Simulation summary

Within RPBE, a single Al adatom at a B-type step on Al(111) with 50% Mn in the edge row, at every other site (remark: the same calculation in r2SCAN+rVV10 missed its lab check on barriers; the added element's arrangement is assumed) is found to have a hopping barrier on the upper terrace of 0.000 eV, a hopping barrier along the step's foot of 0.521 eV, a barrier for descending the step by a hop, from its upper edge of 0.056 eV, a Ehrlich-Schwoebel barrier by a hop (descent saddle less terrace saddle) of 0.115 eV, a barrier for descending the step by exchange, from its upper edge of 0.056 eV and a Ehrlich-Schwoebel barrier by exchange (descent saddle less terrace saddle) of 0.115 eV.
the Bi monomer at an A step (square microfacet) on Rh(111) was studied in DFT-PBEsol (remark: the same calculation in r2SCAN+rVV10 missed its lab check on barriers), where its hopping barrier on the upper terrace equals 0.176 eV, its hopping barrier along the step's foot equals 0.444 eV, its barrier for descending the step by a hop, from its upper edge equals 0.540 eV, its Ehrlich-Schwoebel barrier by a hop (descent saddle less terrace saddle) equals 0.456 eV, its barrier for descending the step by exchange, from its upper edge equals 0.817 eV and its Ehrlich-Schwoebel barrier by exchange (descent saddle less terrace saddle) equals 0.733 eV.
the Mg monomer at an A step (square microfacet) on Pt(111) was studied in r2SCAN+rVV10 (remark: this method missed its lab check on barriers; the slab's magnetism may be an artefact), where its hopping barrier on the upper terrace equals 0.132 eV, its hopping barrier along the step's foot equals 0.437 eV, its barrier for descending the step by a hop, from its upper edge equals 0.372 eV, its Ehrlich-Schwoebel barrier by a hop (descent saddle less terrace saddle) equals 0.336 eV, its barrier for descending the step by exchange, from its upper edge equals 0.632 eV and its Ehrlich-Schwoebel barrier by exchange (descent saddle less terrace saddle) equals 0.596 eV.